First-principles data

| formula | case | theory | remark | result |
|---|---|---|---|---|
| freestanding (110)-oriented tetragonal ZrO2 (P42/nmc) thin film with a thickness of 6 cation layers | indexed on a 3.6 × 3.6 × 5.2 Å cell, with 1 × (3 O replaced by 2 N) on each face per 26 Å² cell | one-shot HSE06 on r²SCAN+rVV10 orbitals and geometries | not checked against measurements; the bare film is only metastable; it may have no barrier to the lower form; only metastable | oxygen-to-nitrogen exchange reaction energy of the bare film with NH3, evolving H2O, per 3 O replaced by 2 N (negative when favoured) 4.382 eV; shift in bulk-based ionization potential from the bare-slab value (averaged over both surfaces) 0.18 eV |
| isolated slab with 8 metal-atom layers built from bulk ferroelectric Pca21 Hf0.5Zr0.5O2 in the (011) orientation | polar axis c, Hf and Zr in alternate planes, with 3 NH3 taken up on each face per 37 Å² cell | one-shot HSE06 on r²SCAN+rVV10 orbitals and geometries | not checked against measurements; includes the effect of the field from its faces' net charge; the bare film is only metastable; it may have no barrier to the lower form; only metastable | energy of adsorption on the initially bare film, per NH3 (negative when energetically favoured) -0.838 eV |